First-principles data

rhombohedral Ni3AuSb8 (space group R-3), neutral antisite antimony on the nickel sublattice, 48 atoms/cell by DFT (PBEsol) → density of electronic states g(E) within roughly 0.4 eV on either side of the Fermi level 0.410 states/eV per atom
hexagonal ordered ScSe0.5S0.5 (space group P63/mmc), phosphorus-for-selenium substitution, 1-in-8 replacement by MS-B86bl (remark: doubtful: it includes the strain energy of another functional's geometry) → substitutional energy 0.13 eV
hexagonal Y4InSnC2 (space group P-6m2), lead-for-indium substitution, 1-in-4 replacement by DFT (r2SCAN) → density of electronic states g(E) within roughly 0.4 eV on either side of the Fermi level 0.389 states/eV per atom
rhombohedral Pd3Ni3In14 (space group R3m) by r²SCAN+SOC → density of electronic states g(E) within roughly 0.4 eV on either side of the Fermi level 0.257 states/eV per atom
In8PAs7 (space group Cm), Fe substituting for In (site 5 of 8), 1 in 16 by DFT (PBEsol) (remark: doubtful: the moment doesn't fit the electron count, so bands are partly filled on this k-mesh) → computed gap between the highest occupied and lowest unoccupied levels 0.000 eV
monoclinic La2Pt8P (space group Cm), neutral lanthanum monovacancy, relative to the pure elements, supercell of 33 atoms by DFT (r2SCAN) → ΔE_f 5.73 eV
monoclinic Hg3Zn3SeTe5 (space group Pm), lithium-for-mercury substitution (site 2 of 3), 1-in-6 replacement by r²SCAN+D3(BJ)-ATM → substitutional energy -0.98 eV
Hf3TiIn (space group Cmcm), (001) surface, 4.4 Å film by HISS (remark: doubtful: it includes the strain energy of another functional's geometry) → surface energy σ 1.67 J/m^2
tetragonal Ru3Pt2 (space group I4/mmm), neutral platinum monovacancy, 25 atoms/cell by DFT (r2SCAN) → average outward displacement of the defect's nearest neighbors -0.034 Å, maximum change in position of a host atom 0.082 Å
orthorhombic Pd6Au5Al (space group Immm), (001) surface plane, thickness t = 12.4 Å by DFT (r2SCAN) → average nearest-neighbor distance ⟨d_NN⟩ 2.640 Å, slab thickness between the outermost nuclei 11.12 Å, minimum nearest-neighbour distance 2.515 Å
alpha-Na2Cr2O7 (space group P-1), sulfur-for-oxygen substitution (site 1 of 7), 1-in-28 replacement by DFT (r2SCAN) → computed widest DOS gap near the Fermi level E_F 2.085 eV, computed gap between the highest occupied and lowest unoccupied levels 2.085 eV
trigonal Pt2Al3 (space group P-3m1), indium-for-platinum substitution, doped with 8.33% indium by vdW-DF-C09 → density of electronic states g(E) within roughly 0.4 eV on either side of the Fermi level 0.188 states/eV per atom
TiIr2In (space group P4/mmm) by DFT (PBEsol) → volume 15.7 Å³/atom
rhombohedral LiVSe2 (space group R3m), (11-20) surface plane, thickness t = 6.7 Å by hybrid DFT (HSE06) → surface energy σ 0.64 J/m^2
monoclinic Sr2Pd2In3 (space group C2/m) by DFT (PBEsol) (remark: without LO-TO splitting) → highest optical phonon frequency at Γ 177 cm^-1
orthorhombic In4Al3As7 (space group Imm2), neutral indium monovacancy (site 1 of 2), 28 atoms/cell by DFT (PBEsol) → computed gap between the highest occupied and lowest unoccupied levels 0.000 eV